Calculated properties

With hybrid DFT (HSE06), we obtain for an O(i)-W(Hf) pair in HZO (HfZrO4) in Pc (polar orthorhombic phase, Hf and Zr in alternate (001) planes, charge +1, spin 1/2, about C1 symmetry, nucleus: Zr with 8 O at 2.13 to 2.46 Å, 4.4 Å from the atom with the most spin) (remark: hardly checked against measurements for such a metal; this charge is never the stable one; the isotropic part is numerically unsure by about 3 MHz; the isotropic part lacks core polarization) a smallest-magnitude principal value of the ⁹¹Zr hyperfine tensor of 3.66 MHz, a ⁹¹Zr principal hyperfine coupling constant of intermediate magnitude of 3.73 MHz and a largest-magnitude principal value of the ⁹¹Zr hyperfine tensor of -3.93 MHz.